DFT results

Compound	Space group	Functional	Result
CsRbCu2F8	I-4	r2SCAN with spin–orbit coupling	valence spin splitting 0.00 meV; conduction spin splitting 0.00 meV
NaAgCO3	C2/c	r2SCAN with spin–orbit coupling	valence spin splitting 0.00 meV; valence spin splitting coefficient α 0.00 eV Å; conduction spin splitting 0.00 meV; conduction spin splitting coefficient α 0.00 eV Å
RhNbO4	I41md	r2SCAN with spin–orbit coupling	valence spin splitting 0.00 meV; conduction spin splitting 22 meV
BaH(OH)	P4/nmm	r2SCAN with spin–orbit coupling	valence spin splitting 0.00 meV; valence spin splitting coefficient α 0.00 eV Å; conduction spin splitting 0.00 meV; conduction spin splitting coefficient α 0.00 eV Å
In2PaVO8	Cmmm	r2SCAN with spin–orbit coupling	valence spin splitting 0.00 meV; valence spin splitting coefficient α 0.00 eV Å; conduction spin splitting 0.00 meV; conduction spin splitting coefficient α 0.00 eV Å
LiHgSCl	R3m	r2SCAN with spin–orbit coupling	valence spin splitting 21 meV; valence spin splitting coefficient α 0.72 eV Å; conduction spin splitting 5 meV; conduction spin splitting coefficient α 0.51 eV Å
Ba(N3)Cl	P21/m	r2SCAN with spin–orbit coupling	valence spin splitting 0.00 meV; valence spin splitting coefficient α 0.00 eV Å; conduction spin splitting 0.00 meV; conduction spin splitting coefficient α 0.00 eV Å
ZnGeN2	I-42d	r2SCAN with spin–orbit coupling	valence spin splitting 0.00 meV; conduction spin splitting 0.00 meV
C12H9Cl5FeN3P3	P21/m	r2SCAN with spin–orbit coupling	valence spin splitting 0.00 meV; valence spin splitting coefficient α 0.00 eV Å; conduction spin splitting 0.00 meV; conduction spin splitting coefficient α 0.00 eV Å
CsBiSiO4	P21/m	r2SCAN with spin–orbit coupling	valence spin splitting 0.00 meV; valence spin splitting coefficient α 0.00 eV Å; conduction spin splitting 0.00 meV; conduction spin splitting coefficient α 0.00 eV Å
InSb2Se4Br	C2/m	r2SCAN with spin–orbit coupling	valence spin splitting 0.00 meV; valence spin splitting coefficient α 0.00 eV Å; conduction spin splitting 0.00 meV; conduction spin splitting coefficient α 0.00 eV Å
cinnabar HgTe	-	r2SCAN with spin–orbit coupling	valence spin splitting 48 meV; valence spin splitting coefficient α 0.60 eV Å; conduction spin splitting 3 meV; conduction spin splitting coefficient α 0.24 eV Å
C12H14BiBr5N2	P21	r2SCAN with spin–orbit coupling	valence spin splitting 0.00 meV; conduction spin splitting 6 meV
Sr2VN3	Cmce	r2SCAN with spin–orbit coupling	valence spin splitting 0.00 meV; valence spin splitting coefficient α 0.00 eV Å; conduction spin splitting 0.00 meV; conduction spin splitting coefficient α 0.00 eV Å
Ca3Mg2Cu2Sb4	P-3m1	r2SCAN with spin–orbit coupling	valence spin splitting 0.00 meV; valence spin splitting coefficient α 0.00 eV Å; conduction spin splitting 0.00 meV; conduction spin splitting coefficient α 0.00 eV Å
Ag2MgSiS4	I-42m	r2SCAN with spin–orbit coupling	valence spin splitting 6 meV; valence spin splitting coefficient α 0.19 eV Å; conduction spin splitting 0.00 meV
Cs4WF10	I4	r2SCAN with spin–orbit coupling	valence spin splitting 0.00 meV; conduction spin splitting 0.00 meV
Cs2KSc3F12	R-3m	r2SCAN with spin–orbit coupling	valence spin splitting 0.00 meV; valence spin splitting coefficient α 0.00 eV Å; conduction spin splitting 0.00 meV; conduction spin splitting coefficient α 0.00 eV Å
Cs3Ga2F9	P63/mmc	r2SCAN with spin–orbit coupling	valence spin splitting 0.00 meV; valence spin splitting coefficient α 0.00 eV Å; conduction spin splitting 0.00 meV; conduction spin splitting coefficient α 0.00 eV Å
MgCdSi2P4	I-4	r2SCAN with spin–orbit coupling	valence spin splitting 0.00 meV; conduction spin splitting 0.00 meV
Rb6SnBr8	R-3	r2SCAN with spin–orbit coupling	valence spin splitting 0.00 meV; valence spin splitting coefficient α 0.00 eV Å; conduction split off energy 0.35 eV; conduction spin splitting 0.00 meV; conduction spin splitting coefficient α 0.00 eV Å
C10H11N3OS	P-1	r2SCAN with spin–orbit coupling	valence spin splitting 0.00 meV; valence spin splitting coefficient α 0.00 eV Å; conduction spin splitting 0.00 meV; conduction spin splitting coefficient α 0.00 eV Å
C6H6N4	P21/c	r2SCAN with spin–orbit coupling	valence spin splitting 0.00 meV; valence spin splitting coefficient α 0.00 eV Å; conduction spin splitting 0.00 meV; conduction spin splitting coefficient α 0.00 eV Å
K2HgSnS4	C2	r2SCAN with spin–orbit coupling	valence spin splitting 0.00 meV; valence spin splitting coefficient α 0.06 eV Å; conduction spin splitting 0.00 meV